1. aqueous-phase scission of the silicon–oxygen bond in Si(OSiH₃)₃-OSiH₃ (a molecular model for SiO₂) by the OH⁻ ion, 3 additional explicit water molecules, 1 M etchant, associative mechanism: PBE0-D3(BJ)/SMD//B3LYP-D4 (remark: this method missed its lab check) overall free-energy barrier ΔG‡ (25 °C, largest climb from the reactants or any earlier minimum) 63.3 kJ/mol, log₁₀(k_TST/s⁻¹) per bond (25 °C, [etchant] = 1 M) 1.7
2. aqueous-phase scission of the silicon–oxygen bond in Si(OH)₂F-OSiH₃ (a molecular model for SiO₂) by NH₃, 3 additional explicit water molecules, 1 M etchant, associative pathway, not the lowest path found: r²SCAN-D4/SMD//B3LYP-D4 (remark: this method missed its lab check) overall free-energy barrier ΔG‡ (25 °C, largest climb from the reactants or any earlier minimum) 96.7 kJ/mol
3. the aqueous cleavage of the Si-Ge bond of Si(GeH3)3-GeH3 (a cluster model of SiGe) by water, 3 further explicit waters, in pure water, direct path with no adduct: ωB97M-V/SMD//B3LYP-D4 (remark: this method missed its lab check; rough, as its top isn't a saddle; ωB97M-V's barriers for Ge and SiGe are far above those from measured etch rates) overall free-energy barrier ΔG‡ (25 °C, largest climb from the reactants or any earlier minimum) 136.5 kJ/mol, log₁₀(k_TST/s⁻¹) per bond (pure H₂O, 25 °C) -11.1
4. Si–Si scission in Si(SiH₃)₂(OH)-SiH₃ (Si cluster model) by HO₂⁻ in water without O–O scission, 3 additional explicit water molecules, 1 M etchant, associative mechanism: LC-ωPBE-D3(BJ)/SMD//B3LYP-D4 (remark: this method missed its lab check) overall free-energy barrier ΔG‡ (25 °C, largest climb from the reactants or any earlier minimum) 69.2 kJ/mol, log₁₀(k_TST/s⁻¹) per bond (25 °C, [etchant] = 1 M) 0.7
5. reaction in water of the NH₂O⁻ anion with the silicon nitride model compound Si(NH₂)₂F-NHSiH₃ to break the Si–N bond, 3 additional explicit water molecules, 1 M etchant, associative pathway, not the lowest path found: LC-ωPBE-D3(BJ)/SMD//B3LYP-D4 (remark: this method missed its lab check; ωB97M-V's Si-N barriers are far below those from measured etch rates) overall free-energy barrier ΔG‡ (25 °C, largest climb from the reactants or any earlier minimum) 74.1 kJ/mol
6. rupture of the Si–N linkage of Si(NHSiH₃)₂F–NHSiH₃ (a molecular model of silicon nitride) on reaction with the F⁻ ion in water, 3 additional explicit water molecules, 1 M etchant, associative pathway, not the lowest path found: ωB97M-V/C-PCM//B3LYP-D4 (remark: this method missed its lab check; ωB97M-V's Si-N barriers are far below those from measured etch rates) overall free-energy barrier ΔG‡ (25 °C, largest climb from the reactants or any earlier minimum) 76.2 kJ/mol
7. Ge-H cleavage reaction between the HF₂⁻ anion and SiGe in aqueous media (cluster model: GeH(SiH₃)F-H), 3 additional explicit water molecules, 1 M etchant, associative mechanism: PBE0-D3(BJ)/SMD//B3LYP-D4 (remark: this method missed its lab check; ωB97M-V's barriers for Ge and SiGe are far above those from measured etch rates) overall free-energy barrier ΔG‡ (25 °C, largest climb from the reactants or any earlier minimum) 115.4 kJ/mol, log₁₀(k_TST/s⁻¹) per bond (25 °C, [etchant] = 1 M) -7.4
8. wet-etch step in which HF in water breaks the Si-Cl bond of SiCl₃-Cl, 3 additional explicit water molecules, 1 M etchant, associative mechanism: PBE0-D3(BJ)/SMD//B3LYP-D4 (remark: this method missed its lab check) overall free-energy barrier ΔG‡ (25 °C, largest climb from the reactants or any earlier minimum) 61.9 kJ/mol, log₁₀(k_TST/s⁻¹) per bond (25 °C, [etchant] = 1 M) 2.0
9. Si cluster model SiH(SiH₃)(OH)-SiH₃ undergoing Si-Si oxidation by aqueous peroxyacetic acid, 3 more waters included explicitly, 1 mol dm⁻³ etchant, oxidation proceeds stepwise: ωB97M-V/C-PCM//B3LYP-D4 (remark: this method missed its lab check) overall free-energy barrier ΔG‡ (25 °C, largest climb from the reactants or any earlier minimum) 91.1 kJ/mol, log₁₀(k_TST/s⁻¹) per bond (25 °C, [etchant] = 1 M) -3.2
10. attack of aqueous F⁻ on the oxide of SiGe (modeled by the Ge(OH)₃-OSi(OH)₃ cluster) with rupture of the Ge–O bond, 3 additional explicit water molecules, 1 M etchant, associative mechanism: ωB97M-V/C-PCM//B3LYP-D4 (remark: this method missed its lab check) overall free-energy barrier ΔG‡ (25 °C, largest climb from the reactants or any earlier minimum) 65.5 kJ/mol, log₁₀(k_TST/s⁻¹) per bond (25 °C, [etchant] = 1 M) 1.3
11. HF-assisted hydrolysis of the Si–Cl bond in Si(OH)₃-Cl in aqueous solution, 3 additional explicit water molecules, 1 M etchant, associative pathway, not the lowest path found: PBE0-D3(BJ)/SMD//B3LYP-D4 (remark: this method missed its lab check) overall free-energy barrier ΔG‡ (25 °C, largest climb from the reactants or any earlier minimum) 52.7 kJ/mol
12. Ge-Si bond breaking by H2O in the water-solvated GeH(SiH₃)(OH)-SiH₃ cluster model of SiGe, 3 further explicit waters, in pure water, a second alternative to the lowest path found, direct path with no adduct: ωB97M-V/SMD//B3LYP-D4 (remark: this method missed its lab check; ωB97M-V's barriers for Ge and SiGe are far above those from measured etch rates) overall free-energy barrier ΔG‡ (25 °C, largest climb from the reactants or any earlier minimum) 169.0 kJ/mol
13. reaction in which OH⁻ cleaves the B–O bond of the borosilicate glass model fragment B(OH)F-OSi(OH)₃ in an aqueous medium, 3 additional explicit water molecules, 1 M etchant, associative pathway, not the lowest path found: ωB97M-V/SMD//B3LYP-D4 (remark: this method missed its lab check) overall free-energy barrier ΔG‡ (25 °C, largest climb from the reactants or any earlier minimum) 73.5 kJ/mol
14. reaction of the F⁻ anion with Si(OH)₂F–OSiH₃ (model compound for SiO₂) that cleaves the Si–O linkage in water, 3 additional explicit water molecules, 1 M etchant, associative mechanism: LC-ωPBE-D3(BJ)/SMD//B3LYP-D4 (remark: this method missed its lab check) overall free-energy barrier ΔG‡ (25 °C, largest climb from the reactants or any earlier minimum) 72.5 kJ/mol, log₁₀(k_TST/s⁻¹) per bond (25 °C, [etchant] = 1 M) 0.1
15. the aqueous cleavage of the Ga-As bond of Ga(OH)2(H2O)-AsH2 (a cluster model of GaAs) by H3PO4, 1 further explicit water, etchant at 1 mol/L, a path on which the metal first binds the new group: PBE0-D3(BJ)/SMD//B3LYP-D4 (remark: this method missed its lab check; the metal has fewer neighbors than in many solids, so may react far more easily than its film; the metal may hold too few waters; ωB97M-V's barriers on metals are below measured ones) overall free-energy barrier ΔG‡ (25 °C, largest climb from the reactants or any earlier minimum) 56.4 kJ/mol, log₁₀(k_TST/s⁻¹) per bond (25 °C, [etchant] = 1 M) 2.9
16. aqueous oxidation of the Si-H bond of Si(OSiH3)(SiH3)(OH)-H (a cluster model of silicon with oxygen) by H2O2, 3 more waters included explicitly, 1 mol dm⁻³ etchant, oxidation proceeds stepwise: DLPNO-CCSD(T)/CBS//B3LYP-D4 plus ωB97M-V/SMD solvation (remark: this method missed its lab check) overall free-energy barrier ΔG‡ (25 °C, largest climb from the reactants or any earlier minimum) 112.9 kJ/mol, log₁₀(k_TST/s⁻¹) per bond (25 °C, [etchant] = 1 M) -7.0